Simulation summary

At the HSE06+BSE level, GaNaAsH in P63mc, #186 shows a median optical excitation energy of 3.954 eV. At the TASK level, TiSeS4 in P2/m, #10 (under biaxial strain of -2.4% in the (100) plane) shows a median optical excitation energy of 3.033 eV. At the r²SCAN level, Sn2BiScBa2O9 in Cmmm, #65 shows a median optical excitation energy of 7.109 eV. According to PBEsol, Sn3MgPb2S6 in C2/m, #12 has a median optical excitation energy of 2.585 eV. At the LDA level, PbMgSe2 in Pmmn shows a median optical excitation energy of 2.809 eV. According to HSE06, HfSi3C4 in P-43m, #215 (ordered Imm2 structure with 50% unlike-atom pairs) has a median optical excitation energy of 6.764 eV and an energy difference ΔE with respect to the Amm2 ordered configuration of -0.934 meV atom⁻¹. According to PBEsol, ScSiIO6 in P312, #149 has a median optical excitation energy of 4.500 eV. According to PBEsol, InNbP2O8 in C2/m (at 3 GPa) has a median optical excitation energy of 5.649 eV. At the SCAN level, WCdZnCaO6 in R3, #146 shows a median optical excitation energy of 7.383 eV. At the r²SCAN level, wolframite-type gallium orthotantalate shows a median optical excitation energy of 8.803 eV. At the HSE06+BSE level, PbHfO3 in R3c shows a median optical excitation energy of 6.275 eV. According to mBJ, MoSr3O6 in C2/m, #12 (under 20 GPa pressure) has a median optical excitation energy of 9.318 eV.